Simulation summary

RbSrBiO3 in P3 | r²SCAN | calculated lowest direct bandgap 3.47 eV